First-principles data

According to DFT-PBE, KNiIO6 (P312, trigonal) has a mass per unit volume of 3.93 g/cm3 and an E_coh of 3.59 eV/atom.
At the DFT (r2SCAN) level, Lu4C3 (Pm-3m, cubic) shows a mass per unit volume of 10.57 g/cm3, an energy relative to competing phases of 136 meV atom⁻¹, an E_coh of 6.10 eV/atom and an electronic DOS g(E_F) of 0.56 per eV per atom.
According to DFT-PBEsol, Nb3O7 (I-4m2, tetragonal) has a mass per unit volume of 4.79 g/cm3 and an electronic DOS g(E_F) of 0.30 per eV per atom.
According to DFT-PBE, LuAsS (Pnma, orthorhombic) has a mass per unit volume of 7.84 g/cm3, an energy relative to competing phases of -18 meV atom⁻¹, an E_coh of 4.87 eV/atom and an electronic DOS g(E_F) of 0.01 per eV per atom.